DFT results

Crystal; Symmetry; Functional; Formation energy from the elements [eV/atom]
YWN2 (yttrium tungsten nitride); C2/m; r2SCAN; -1.04
V6MnGe (vanadium manganese germanide); Pm-3; r2SCAN; -0.23
Ta63WN64 (tantalum tungsten nitride); Fmmm; r2SCAN; -0.97
ZrZn2Ge2; Cmcm; r2SCAN; -0.35